formula & symmetry & system & functional & remark & result \\
\hline
pristine (001) facet of m-ZrO2 & - & O atom (in C2H5O; bonded to C, and to Zr of the surface; accepting an H bond from O) of reacted EtOH (split into C2H5O (on Zr) and H (on O)), at a coverage of 0.93/nm² & r2SCAN+rVV10 & the surface is metastable, as it has a lower form; other products may be lower & O–C bond length 1.42 Å; distance from adsorbate O to the bonded surface Zr atom 1.97 Å; r(H···A) as hydrogen-bond acceptor from O–H 1.98 Å; height above the topmost non-hydrogen atom of the adsorbate-free surface 0.6 Å \\
Si(100)-2×1 surface saturated with H–Si–Si–OH dimers, all oriented the same way within a row & - & O atom (in COS; bonded to C, and to Si of the surface) of reacted COS (inserted into a surface Si-Si bond), at a coverage of 0.85/nm² & r2SCAN+rVV10 & the surface is metastable, as it has a lower form; other products may be lower & O–C bond length 1.33 Å; distance from adsorbate O to the bonded surface Si atom 1.68 Å; height above the topmost non-hydrogen atom of the adsorbate-free surface -0.6 Å \\
(-111)-oriented monoclinic HfO2 after surface hydroxylation (2.3 × 10¹⁴ terminal and 2.3 × 10¹⁴ bridging OH groups/cm²) & - & O atom (in COS; bonded to C, and to Hf of the surface; accepting an H bond from O) of reacted COS (turned into CHO2S (with OH from the slab, on Hf)), at a coverage of 0.76/nm² & r2SCAN+rVV10 & other products may be lower & O–C bond length 1.25 Å; distance from adsorbate O to the bonded surface Hf atom 2.21 Å; r(H···A) as hydrogen-bond acceptor from O–H 2.05 Å; height above the topmost non-hydrogen atom of the adsorbate-free surface 0.1 Å \\
4H-SiC & P63mc & Be on Si's site next to interstitial O, 4H polytype, charge -1, Cs symmetry & HSE06 at r2SCAN's lattice & - & oxygen–carbon bond distance in the defect center 1.353 Å; beryllium–oxygen bond distance in the defect center 1.775 Å \\